Interstitial C in h-BN (P63/mmc) was studied in DD-RSH-CAM (remark: a lower state may be missing; this method missed its lab check), where its (−1/−2) level relative to the valence band maximum equals 4.67 eV and its (−1/−2) level's depth below the conduction band minimum equals 2.06 eV. Phosphorus on the oxygen site (P<sub>O</sub>) in IGZO (ZnInGaO<sub>4</sub>) (R3m) (ordered model, (3 Ga + 1 Zn)-coordinated O site, charge -1) was studied in r2SCAN + T-matrix (remark: not checked against measurements; the defect's scattering is probably a little low; a weak resonance can come from the cell's size; the real, disordered material conducts heat much less well), where its resonant frequency of phonon–defect scattering equals 1.9 THz. Magnesium on the silicon site (Mg<sub>Si</sub>) in α-quartz silicon(IV) oxide (P3<sub>2</sub>21) (charge -1, spin 1/2, about C1 symmetry, nucleus: Si with 4 O at 1.60 to 1.65 Å, 1.65 Å from the atom with the most spin) was studied in DD-PBE0 on HSE06 geometries (remark: HSE06, which gave the structure, may spread the hole too far), where its site spin magnetisation (Voronoi-cell integration) equals -0.004 electrons. Within r2SCAN, titanium on an aluminum site at a coherent twin boundary (CTB) on (111) in scandium trialuminide (Al<sub>3</sub>Sc) (Pm-3m) is found to have a Bader charge of Ti at the site nearest the fault plane of 0.65 e, a d<sub>min</sub>(Ti–X) at the site nearest the fault plane, X = any neighboring atom of 2.829 Å, a Q<sub>Bader</sub>(Ti), far from the fault of 0.70 e, a nearest-neighbor distance of Ti far from the fault of 2.855 Å and a relaxation volume Ω<sub>rel</sub> in the bulk-like region distant from the fault of 6.0 Å^3. Within rev-vdW-DF2, SiCl<sub>2</sub>I<sub>2</sub> on the Si-terminated (111) surface of CoSi<sub>2</sub> (remark: this method missed its lab check on binding energies) is found to have a Gibbs adsorption energy within the harmonic approximation at 200 °C and 10 Pa of 0.77 eV, a Gibbs adsorption energy within the harmonic approximation at 300 °C and 10 Pa of 1.03 eV and a Gibbs adsorption energy within the harmonic approximation at 400 °C and 10 Pa of 1.30 eV. INT2 for Si–O cleavage by HF in the SiO<sub>2</sub> cluster model Si(OSiH<sub>3</sub>)(OH)<sub>2</sub>-OSiH<sub>3</sub> in aqueous solution (6 further explicit waters, etchant at 1 mol/L, associative path; at this point: adduct) was studied in ωB97M-V/SMD//B3LYP-D4, where its Wiberg bond order between the central Si and the leaving O equals 0.35, its intrinsic atomic orbital partial charge on the central silicon atom equals 1.92 e, its IAO partial charge of the leaving oxygen atom equals -0.86 e and its Si-F Wiberg bond order (new bond) equals 0.53. Substitutional Re on the Cu site at the (111) intrinsic stacking fault in copper (Cu) (Fm-3m) was studied in PBEsol on r2SCAN geometries (remark: not checked against measurements), where its E<sub>seg</sub> at the site nearest the fault plane, negative for binding equals 0.065 eV and its minimum segregation energy among sites near the fault, negative if attractive equals -0.017 eV. NbPbS<sub>2</sub> (P6<sub>3</sub>/mmc) (r2SCAN structure) was studied in PBEsol, where its ⟨v<sub>F</sub>⟩ equals 8.55 ×10⁵ m/s. Within transition-state theory on ωB97M-V//r2SCAN+rVV10, the reaction O-H* + SiH3(nBu) → O-SiH2(nBu)* + H2 (SiH3(nBu) = butylsilane) on amorphous Al2O3 with 7.2 OH per nm² (1.11 nm² cell, gas at 10 Pa) (remark: r2SCAN+rVV10 missed its lab check on sticking probabilities; a higher saddle may lie on the way; one patch of a glass that a learned potential made; the slab has a lower form) is found to have a log10(k_−1/s⁻¹) for the reverse step at 250 °C of -4.3 and a log10 of the reactive sticking probability at 250 °C of -8.8. An O atom (bonded to 1 Ga and 2 Zn; 1.93 Å from the defect) at interstitial H (charge -1; as a hydroxyl; nearest metals Ga at 2.3 Å, Zn at 2.5 Å, Zn at 2.8 Å, Zn at 2.9 Å and Zn at 3.0 Å) in amorphous ternary oxide containing gallium and zinc in a mole ratio of 1 to 1 was studied in LAK on r2SCAN geometries (remark: such values missed their lab check; a learned potential made the glass; metals trap two of the electrons, and in HSE06 such forms are almost never as stable as charge +1; includes a lasting rearrangement of the glass), where its C_Q (e²qQ/h) of ¹⁷O equals 3.18 MHz. Within HSE06 + transition-state theory with a kT/h prefactor, a Si dangling bond backed by two Si and one O near the SiO<sub>2</sub>/Si<sub>0.75</sub>Ge<sub>0.25</sub>(001) interface, with the Si<sub>0.75</sub>Ge<sub>0.25</sub> strained to Si (0.7 Å into the Si0.75Ge0.25 from interface 2, total charge +1, reaction: Si-H + H in a bond of the channel → bare Si + H2) (remark: one path at one site in one model; the H2 is bound to the site; this method missed its lab check) is found to have a log₁₀ of the forward reaction rate (s⁻¹) including zero-point energy at 125 °C of 0.8, a log₁₀ of the forward reaction rate (s⁻¹) including zero-point energy at 400 °C of 6.0, a base-10 logarithm of the reverse rate constant (s⁻¹) including zero-point energy at 125 °C of 5.3 and a base-10 logarithm of the reverse rate constant (s⁻¹) including zero-point energy at 400 °C of 8.7. a single gas-phase pair of neutral B and Ni atoms (lowest electronic state found, spin-unrestricted) was studied in scalar-relativistic r2SCAN, where its total spin squared ⟨S²⟩ at an interatomic distance of 0.35 Å equals 3.75, its total spin squared ⟨S²⟩ at an interatomic distance of 0.4 Å equals 3.75, its total spin squared ⟨S²⟩ at an interatomic distance of 0.45 Å equals 3.75, its total spin squared ⟨S²⟩ at an interatomic distance of 0.5 Å equals 3.75, its total spin squared ⟨S²⟩ at an interatomic distance of 0.6 Å equals 0.81 and its total spin squared ⟨S²⟩ at an interatomic distance of 0.7 Å equals 0.76.